Compound  Symmetry  Case  Method  Remark  Result  measured
CoAl3O6  R3  -  r²SCAN  -  atomic volume 9 Å³ per atom  -
Al2FrSbTe2  #115  -  r2SCAN+D4  -  net magnetization 0.0 μ_B/atom  -
NbTaTi2HfC4N  #8  -  r²SCAN  -  shear modulus μ 208 GPa; Young's modulus (Y) 501 GPa  -
BiPt4Pd4(301) surface  #139  -  r²SCAN  -  γ_surf 1.4 J/m2  -
SnSiO2F4  #2  -  HSE  -  calculated smallest direct band-gap energy E_g,dir 5.51 eV; calculated band gap with SOC 5.44 eV  -
Pt5NiCo3  #107  -  r²SCAN  -  largest local moment 2.23 μ_B; J_s 0.86 T; abs((N_↑ − N_↓)/(N_↑ + N_↓)) at E_F 63 %; magnetic energy difference ΔE = E_other − E_FM (lowest-energy other order) 8 meV per magnetic atom  -
Be7Cu16PbGe8Te32  #1  -  HSEsol  -  atomic volume 26 Å³ per atom  -
BiKRb2O3(221) surface  #198  -  r²SCAN  -  γ_surf 0.3 J/m2  -
SnSrAs2  #15  -  r2SCAN+rVV10  -  ρ_calc 5.08 g cm⁻³; E_compound − E_competing phases 45 meV/atom; atomization energy per atom 3.61 eV per atom  -
TiCd2O4  #227  -  r²SCAN  -  ρ_calc 6.15 g cm⁻³; E_compound − E_competing phases 50 meV/atom; atomization energy per atom 4.71 eV per atom  -
Re2Mo3W3Zr4  #12  -  r²SCAN  -  shear modulus μ 81 GPa; Young's modulus (Y) 217 GPa  -
AlLaAs2  #122  -  HSE06+D3  -  atomic volume 23 Å³ per atom  -
IrNb3B4  #187  element: Ir  r²SCAN  -  surface energy of the most stable facet and termination 2.44 J/m2; WF of the most easily formed facet in its most stable termination 4.37 eV; plan-view Ir share of the lowest-surface-energy plane 95 %  -
Zr2Ca3O7  #36  -  G0W0 with spin-orbit coupling  -  calculated bandgap energy 6.3 eV  -
Zr7N8  #164  -  r²SCAN  -  net magnetization 0.0 μ_B/atom  -
Sn4Sc4Ba5K  #123  -  r2SCAN+rVV10  -  largest local moment 0.39 μ_B; J_s 0.06 T; abs((N_↑ − N_↓)/(N_↑ + N_↓)) at E_F 62 %; magnetic energy difference ΔE = E_other − E_FM (lowest-energy other order) 9 meV per magnetic atom  -
Tm2SiO5  #2  -  HSE  4f levels left out  calculated smallest direct band-gap energy E_g,dir 6.63 eV; calculated band gap with SOC 6.39 eV  -
Sc16Sb15Te  #229  -  r2SCAN+rVV10  -  B_0 72 GPa  -
HfLaN2  #166  -  r²SCAN  -  ΔH_f -1.8 eV per atom  -
ScGaS3  P3c1  -  r2SCAN+rVV10  -  atomic volume 22 Å³ per atom  -
WCuCsTe4  #82  -  r2SCAN+rVV10  -  ρ_calc 6.20 g cm⁻³; E_compound − E_competing phases 43 meV/atom; atomization energy per atom 3.67 eV per atom  -
Sr5Cr2O7  Immm  -  r²SCAN  -  net magnetization 0.0 μ_B/atom  -
Sn6CrGe6Te13(110) surface  #1  -  r²SCAN  -  γ_surf 0.2 J/m2  -
Zr2In5Te2  I4/mmm  no spin  r2SCAN+rVV10  -  ΔH_f -0.4 eV per atom  -
MgHo2GeO6(110) surface  #26  -  HSE06, as a correction to r2SCAN  4f levels left out  E_vac − E_C (HSE06) 2.67 eV; ionisation energy calculated with HSE06 7.02 eV  -
Sc4ON3  P4/mmm  -  r²SCAN  -  shear modulus μ 161 GPa; Young's modulus (Y) 384 GPa  -
KSbS2  #1  -  r²SCAN  -  ρ_calc 3.07 g cm⁻³; E_compound − E_competing phases 45 meV/atom; atomization energy per atom 3.15 eV per atom  KSbS2 (monoclinic, C2/c): density = 3.26 g/cm³ (X-ray density)
TiSe3  P21/m  -  HSE  -  calculated bandgap energy 0.5 eV  -
Ti4PdTe8  #156  -  r²SCAN  -  atomic volume 27 Å³ per atom  -
Zr3Ni3Sb4  I-43d  neutral Ni vacancy  r²SCAN  -  total magnetic moment change ΔM upon vacancy formation 0.00 μ_B  -
Lu2SCl4  #2  -  r²SCAN  -  atomic volume 29 Å³ per atom  -
Al2Ta3Si2S12  P-62m  (0001) surface  r²SCAN  -  γ_surf 0.0 J/m2  -